Calculated properties

With hybrid DFT (HSE06), we obtain for a Cl dopant on a C site in 4H-silicon carbide (4H polytype, charge +2, spin 1/2, on the hexagonal site of C, about Cs symmetry, nucleus: C with 4 Si at 1.83 to 1.91 Å, 1.83 Å from the atom with the most spin) a smallest-magnitude principal value of the ¹³C hyperfine tensor of 24.9 MHz, an intermediate-magnitude principal value of the ¹³C hyperfine tensor of 25.1 MHz, an A(¹³C) principal value (largest in magnitude) of 30.0 MHz and a core-polarization contribution to the ¹³C isotropic hyperfine coupling constant of 0.20 MHz.
With hybrid DFT (HSE06), we obtain for a C interstitial in cubic diamond (carbon) (charge +1, spin 1/2, about D2 symmetry, nucleus: C with 4 C at 1.52 to 1.54 Å, 4.64 Å from the atom with the most spin, mean of 4 alike) a smallest-magnitude principal value of the ¹³C hyperfine tensor of 2.72 MHz, an intermediate-magnitude principal value of the ¹³C hyperfine tensor of 2.77 MHz, an A(¹³C) principal value (largest in magnitude) of 4.14 MHz and a core-polarization contribution to the ¹³C isotropic hyperfine coupling constant of -0.34 MHz.